Computed values

Compound  System  Functional  Remark  Result
Mg and Si co-doped wurtzite Al0.75Sc0.25N (2.08% and 2.08% of cation sites, respectively)  stress-free, one quasi-random Al34Sc12SiMgN48 cell, lowest unconstrained path found for polarization reversal in 48 formula units  PBEsol  not checked against measurements  ferroelectric switching barrier 71.5 meV per formula unit
Pca2₁ HfO2 with La on 6.25% and Nb on 6.25% of the cation sites  (001) film at 0% biaxial strain, one quasi-random Hf28La2Nb2O64 cell, uniform polarization reversal through the tetragonal structure  HSE06 on r²SCAN+rVV10 geometries  not checked against measurements  ferroelectric switching barrier 50.4 meV per formula unit
Pca2₁ Hf0.5Zr0.5O2 with La on 6.25% and Ta on 6.25% of the cation sites  (001) film at 0% biaxial strain, one quasi-random Hf14Zr14La2Ta2O64 cell, uniform polarization reversal with the polar and spacer layers swapping roles  r²SCAN+rVV10  not checked against measurements  ferroelectric switching barrier 43.5 meV per formula unit; total energy change on polarization reversal with the dopant configuration frozen -4.5 meV per formula unit; spontaneous polarization P_s (half the switched charge along c) 51.4 μC cm⁻²
polar orthorhombic ZrO2 (space group 29) with cation-site Ga at 6.25% and compensating O vacancies on 1.56% of the O sublattice  (001) film at -3% biaxial strain, one quasi-random Zr30Ga2O63 cell, uniform polarization reversal with the polar and spacer layers swapping roles  r²SCAN+rVV10  not checked against measurements  ferroelectric switching barrier 41.9 meV per formula unit; total energy change on polarization reversal with the dopant configuration frozen 33.6 meV per formula unit; spontaneous polarization P_s (half the switched charge along c) 52.6 μC cm⁻²
Pca2₁ ZrO2 with Mg on 6.25% and Nb on 12.5% of the cation sites  stress-free, one quasi-random Zr26Nb4Mg2O64 cell, lowest unconstrained path found for polarization reversal in 32 formula units  LDA  not checked against measurements  ferroelectric switching barrier 22.1 meV per formula unit
polar orthorhombic HfO2 (space group 29) with cation-site Al at 12.5% and compensating O vacancies on 3.12% of the O sublattice  (001) film at -2% biaxial strain, one quasi-random Hf28Al4O62 cell, uniform polarization reversal with the polar and spacer layers swapping roles  r²SCAN  not checked against measurements; a more distorted form of the stress-free polar phase is lower  ferroelectric switching barrier 17.6 meV per formula unit; total energy change on polarization reversal with the dopant configuration frozen -25.7 meV per formula unit; spontaneous polarization P_s (half the switched charge along c) 34.2 μC cm⁻²
Mg and Zr co-doped wurtzite AlN (16.7% and 16.7% of cation sites, respectively)  (0001) film at +1% biaxial strain, one quasi-random Al32Mg8Zr8N48 cell, uniform polarization reversal through the layered hexagonal structure  PBEsol  not checked against measurements  ferroelectric switching barrier 160.5 meV per formula unit; total energy change on polarization reversal with the dopant configuration frozen -6.2 meV per formula unit; spontaneous polarization P_s (half the switched charge along c) 106.5 μC cm⁻²
B and La co-doped wurtzite AlN (12.5% and 12.5% of cation sites, respectively)  stress-free, one quasi-random Al36B6La6N48 cell, uniform polarization reversal through the layered hexagonal structure  r²SCAN+rVV10  not checked against measurements  ferroelectric switching barrier 283.6 meV per formula unit; total energy change on polarization reversal with the dopant configuration frozen -26.6 meV per formula unit; spontaneous polarization P_s (half the switched charge along c) 128.7 μC cm⁻²